Simulation summary

When TlCu3S2 [P-3m1] is calculated with r2SCAN meta-GGA, the ion-clamped dielectric constant (r²SCAN) is 6.67. We ran r2SCAN meta-GGA on La6Pb2CN [Fm-3m] and found that its incompressibility is 68 GPa. When ZrPd₂O₆ [No. 162] is calculated with r²SCAN+rVV10, the atomic volume is 11.2 Å3/atom. When NeTl₂Ca₃O₄ [No. 164] is calculated with r²SCAN+rVV10, the energy above the convex hull of competing phases is 17 meV atom⁻¹. We ran r2SCAN meta-GGA on Li₂Ge₂Se₅ [No. 36] and found that its magnetization M is 0.00 μ_B/atom. We ran r²SCAN+rVV10 on RbTiPS5 [C2/m] and found that its magnetization M is 0.00 μ_B/atom. When Ni₂RbS₂ [No. 139] is calculated with r²SCAN, from the elastic constants, the polycrystalline longitudinal sound velocity is 4.43 km/s, the transverse elastic wave velocity vt of the polycrystalline material is 2.61 km/s and the elastic Debye temperature is 321 K. When HgCuRb₂Br₆ [No. 14] is calculated with r²SCAN+rVV10, the ΔEf is -1.10 eV per atom. When CaLaH5 [P3m1] is calculated with r²SCANh, the magnetization M is 0.00 μ_B/atom. We ran r2SCAN meta-GGA on OsCrBa₂O₆ [No. 225] and found that its crystallographic density Dx is 8.03 g/cc, its energy above the convex hull of competing phases is 22 meV atom⁻¹ and its cohesive energy is 5.66 eV per atom. When BiYEu [No. 139] is calculated with r²SCAN+rVV10, the crystallographic density Dx is 7.63 g/cc, the energy above the convex hull of competing phases is 6 meV atom⁻¹, the cohesive energy is 3.98 eV per atom and the electronic DOS g(EF) is 0.60 per eV per atom. We ran r2SCAN meta-GGA on ZrHfBa₂O₆ [No. 123] and found that its crystallographic density Dx is 7.22 g/cc, its energy above the convex hull of competing phases is 0 meV atom⁻¹ and its cohesive energy is 6.94 eV per atom.